hydrolysis of the Si–C bond in Si(OH)3-CH2SiH3 (a cluster model of SiC or SiCO) by water in aqueous solution, associative pathway in pure water, 6 extra explicit H2O / ωB97M-V/SMD//B3LYP-D4 (remark: this method missed its lab check; in ωB97M-V/SMD it lies below a neighboring minimum, so is no barrier from that side) / ΔG‡(TS1) vs. separated reactants (Si–O formation, 25 °C): 60.9 kJ/mol
amorphous Ga-Zn oxide (Ga:Zn = 1:2), O atom (bonded to 4 Zn; 3.60 Å from the defect) at interstitial H (charge +1; as a hydroxyl; nearest metals Zn at 2.3 Å, Zn at 2.4 Å, Ga at 2.5 Å, Zn at 2.5 Å and Zn at 2.5 Å) / LAK on r²SCAN geometries (remark: such values missed their lab check; a learned potential made the glass) / ¹⁷O quadrupolar coupling constant C_Q: 1.41 MHz